Computed values

r²SCAN+rVV10 on rev-vdW-DF2 geometries gives an ordered monolayer of the carboxylic acid C12H22O2 (R-COOH → RCOO* + ½ H2, R = undec-10-enyl) on bare Ir(111) (4.49 molecules per nm², 2 per cell) (remark: not checked against measurements; a thicker slab probably binds a little more strongly) a reaction energy per molecule (from the uncoated surface and the gas, negative if favourable) of -1.79 eV.

rev-vdW-DF2 predicts that AsH3 adsorbed on bare TiN(111), ending in Ti (coverage 1.08 per nm², intact) (remark: the same calculation in r2SCAN+rVV10 missed its lab check; at best metastable, as a reacted form is lower in r2SCAN+rVV10) has an adsorption energy (negative if bound) of -0.95 eV.

DD-r²SCAN predicts that S on O's site next to interstitial H in monoclinic HfO2 (space group P21/c) (on the O site with 3 Hf neighbours at a mean 2.08 Å, net spin 0 μB at charge +3 and 1 μB at charge +2) (remark: it has rearranged away from the named sites; a lower electronic state was found; one charge is never the lowest (negative U); the host also self-traps holes; such barriers missed their lab check, and real ones can be far lower) has a classical capture barrier from the configuration-coordinate curves (hole capture at charge +2) of 0.00 eV and a Marcus capture barrier (hole capture at charge +2) of 0.00 eV.

rev-vdW-DF2 gives Nb_6/β-Si3N4(10-10) with surface NH2 and NH densities of 4.5 and 4.5 nm⁻², respectively (lowest-energy isomer identified, without surface reaction) (remark: the same calculation in r2SCAN+rVV10 missed its lab check; rests on an intact structure that is metastable against reacting with the surface; the program warned about an electronic state) a binding energy per atom against free atoms (positive if bound) of 5.04 eV.

r2SCAN predicts that near-interface Si dangling bond (back bonds: 2 Si, 1 O) in Al2O3 on Si(001) (0.6 Å into the Si from interface 1, the upper (001) face of Si against Al2O3, total charge 0, reaction: among the atoms of Si-H + HCl, a step that breaks Si-H and O-H and forms Si-Cl, Al-O and H-H) (remark: one path at one site in one model; a more direct path may be much lower; not checked against measurements) has a forward barrier of 1.08 eV.

G0W0@ωB97X-D3(BJ)//ωB97X-D3(BJ) gives gaseous Zn(iPr) (name: isopropylzinc) (remark: not checked against measurements) a binding energy of occupied level 7 (counted from the highest, with levels of like energy grouped) of 14.8 eV, a binding energy of occupied level 8 (counted from the highest, with levels of like energy grouped) of 15.1 eV, a binding energy of occupied level 9 (counted from the highest, with levels of like energy grouped) of 15.3 eV, a binding energy of occupied level 10 (counted from the highest, with levels of like energy grouped) of 16.3 eV, a binding energy of occupied level 11 (counted from the highest, with levels of like energy grouped) of 16.3 eV and a binding energy of occupied level 12 (counted from the highest, with levels of like energy grouped) of 16.5 eV.

HSE06 predicts that a complex of a silicon-site vacancy and a sulfur-on-carbon substitution in 4H-silicon carbide (4H polytype, charge -1, spin 1/2, on the hexagonal site of C and the quasi-cubic site of Si, about C1 symmetry, nucleus: C with 4 Si at 1.88 to 1.90 Å, 2.9 Å from the atom with the most spin) has a principal ¹³C hyperfine value (smallest in size) of 14.7 MHz, a principal ¹³C hyperfine value (middle in size) of 14.8 MHz, a principal ¹³C hyperfine value (largest in size) of 27.4 MHz and a core-polarization part of the isotropic ¹³C hyperfine coupling of -4.07 MHz.

LDA gives P21/c Hf0.5Zr0.5O2 with 6.25% of the cations replaced by Sr and 6.25% by W (zero external stress, random alloy modelled by one Hf14Zr14Sr2W2O64 SQS) (remark: not checked against measurements) a shortest edge of the pseudocubic cell of 5.093 Å, a middle edge of the pseudocubic cell of 5.187 Å and a longest edge of the pseudocubic cell of 5.230 Å.

PBEsol on HSE06 geometries predicts that Ga on Sn's site next to interstitial H in rutile SnO2 (space group P42/mnm) (charge +1, spin 1/2, about C1 symmetry, nucleus: Sn with 6 O at 2.06 to 2.07 Å, 4.77 Å from the atom with the most spin) has a net spin on the atom (in its Voronoi cell) of -0.001 electrons.

rev-vdW-DF2//r²SCAN+rVV10 gives the etch step (*Ge)(*Si)GeCl2 + HCl(g) → (*Ge)GeCl3 + *SiH (HCl breaking the Ge-Si back bond; once the site has reacted with 1 Cl2) on Si0.5Ge0.5(100)-(2×1):Cl (one Cl per dimer atom) (the Ge atom with initial neighbours Cl 2.18 Å, Cl 2.27 Å, Si 2.44 Å, Ge 2.52 Å, cleaving its 2.44 Å bond, 1.22 nm² slab cell) (remark: not checked against measurements; includes the strain of a crowded layer; one random arrangement of the alloy) an adsorption energy before reaction (negative if bound) of -0.18 eV and a reaction energy (from the separated reactants to the product) of 0.10 eV.

r²SCAN+rVV10 gives a Si atom (in C6H18BiClSbSi2; bonded to 3 C and Sb; one of 2 alike) of the adsorbed product of the step O-BiCl2* + Sb(SiMe3)3 → O-BiCl(Sb(SiMe3)2)* + SiMe3Cl (earlier: BiCl3 binds at O-H and loses Cl as HCl) on SiO2(101) (α-cristobalite, single SiOH: 4.9 nm⁻²) (surface coverage 0.61 nm⁻²) (remark: the product may have lower forms) a shortest bond length Si-C of 1.86 Å, a longest bond length Si-C of 1.87 Å, a bond length Si-Sb of 2.59 Å and a height above the adsorbate-free surface's top heavy atom of 2.7 Å.

r2SCAN gives a Zn atom (bonded to 4 O; 3.34 Å from the defect) at an O vacancy holding one H (charge +1; as H on metal; the missing O was bonded to 2 Ga and 1 Zn; nearest metals Zn at 1.9 Å, Ga at 2.0 Å, Ga at 3.1 Å, Zn at 3.3 Å and Zn at 3.5 Å) in amorphous gallium zinc oxide with an atomic Ga:Zn ratio of 1:1 (remark: not checked against measurements; a learned potential made the glass; without the cell's charged background, about 0.2 eV higher per unit of positive charge; with the core hole its sign may differ) an initial-state Zn 1s binding-energy shift (relative to its element's mean in the defect-free film) of -0.18 eV and an initial-state Zn 1s binding-energy shift (relative to the same atom without the defect) of 0.20 eV.

HSE06-D3(BJ)//r²SCAN+rVV10 gives the reaction In(CH3)3(g) → In(CH3)2* + CH3* (dissociative adsorption) at the two atoms of one dimer (bare As and bare As) on clean AlAs(001) in its c(4×4)-β reconstruction (the dimer sits at the centre of its block, 1.28 nm² lateral cell) (remark: its k-points omit Γ, so the gap may be too wide) a calculated gap of the thin slab with its surface states (before the step) of 1.63 eV, a highest occupied level of the slab (before the step, relative to vacuum) of -5.55 eV and a lowest unoccupied level of the slab (before the step, relative to vacuum) of -3.92 eV.

ωB97M-V/C-PCM//B3LYP-D4 predicts that the aqueous oxidation of the Ge-Si bond of GeH2(OH)-SiH3 (a cluster model of SiGe) by H2O2 with HF (3 further explicit waters, etchant at 1 mol/L, its parts already together, multistep oxidation) (remark: this method missed its lab check; the change with temperature is unreliable; ωB97M-V's barriers for Ge and SiGe are far above those from measured etch rates) has a log10 of the Eyring rate per bond in s⁻¹ (80 °C, 1 mol/L of preassociated etchant) of -1.2.

PBEsol predicts that an adsorbed Au monomer on compressively strained Mo(110) (1.5%, biaxial) (remark: not checked against measurements) has a hopping diffusion barrier in the easiest direction of 0.235 eV.

r2SCAN predicts that the 11 O atoms (those within 4 Å of the defect) at an O vacancy (charge +2; the missing O was bonded to 4 In; nearest metals In at 2.2 Å, In at 2.4 Å, In at 2.5 Å, In at 2.7 Å and In at 3.6 Å) in amorphous indium gallium zinc oxide with an atomic ratio of In:Ga:Zn = 4:1:1 (remark: not checked against measurements; a learned potential made the glass; without the cell's charged background, about 0.2 eV higher per unit of positive charge) has a mean initial-state O 1s binding-energy shift (relative to the same atoms without the defect) of 0.31 eV.